crystal, symmetry, system, method, remark, ΔE_sub [eV]
Ta3NbV2C6, P4mm, "Ti dopant on a vanadium site (Ti_V) (site 1 of 2), 1 in 8", r2SCAN-L, doubtful: it includes the strain energy of another functional's geometry, -1.31
La2Ir2Pt2P3, I-4m2, "As substituting for P (5-fold site), 1 in 12", r2SCAN, -, 0.61
RuRhNiAl3, P4mm, "Cd dopant on an Al site (Cd_Al) (next to 6 Al, 4 Ni and 4 Ru), 1 in 12", PET-OMat-S (machine-learned potential), -, 2.38
Sn3Ge3Si2, Pm, "P dopant on a Sn site (P_Sn) (next to 2 Ge, 1 Si and 1 Sn), 1 in 12", MACE-MPA-0 (machine-learned potential), -, -0.20
Mo2SeTe3, P1, "P dopant on a Se site (P_Se) (site 1 of 2), 1 in 4", HSE06, doubtful: it includes the strain energy of another functional's geometry, 1.24
4Hb-TaS2, P6_3/mmc, "Pd dopant on a Ta site (Pd_Ta) (site 1 of 2), 1 in 12", r2SCAN-L, doubtful: it includes the strain energy of another functional's geometry, 2.95
Ir3NiSi2, P-4m2, "As dopant on a Si site (As_Si), 1 in 8", r2SCAN+SOC, doubtful: it includes the strain energy of another functional's geometry, 1.26
Ni2Ge, P6_3/mmc, "Bi dopant on a Ge site (Bi_Ge), 1 in 12", TM, doubtful: it includes the strain energy of another functional's geometry, 2.27
chalcopyrite ZnGeP2, -, "Ag dopant on a Zn site (Ag_Zn), 1 in 10", WC, doubtful: it includes the strain energy of another functional's geometry, 1.46
InGaSb2, Pmc2_1, "Sn dopant on an In site (Sn_In), 1 in 8", r2SCAN+SOC, doubtful: it includes the strain energy of another functional's geometry, 0.87
In6PAs5, R3, "Ge dopant on an As site (Ge_As) (site 2 of 3), 1 in 20", MACE-MPA-0 (machine-learned potential), -, 0.84
AsOF, P21/c, "Ge substituting for As, 1 in 8", r2SCAN+D3(BJ), -, 0.59
LaAu6Si2, P4/mmm, "Ga dopant on a Si site (Ga_Si), 1 in 8", PET-MAD-S 1.6 (machine-learned potential), -, -0.12
Sr2MgPt2Sn3, Cm, "Cd dopant on a Sn site (Cd_Sn) (site 3 of 3), 1 in 12", r2SCAN+D3(BJ), -, 0.72
Nb4ZnC2P, P-6m2, "Ga substituting for Zn, 1 in 4", optB88-vdW, doubtful: it includes the strain energy of another functional's geometry, -0.63
GeSe2, I-42d, "Bi substituting for Se, 1 in 32", HSE06, -, 1.29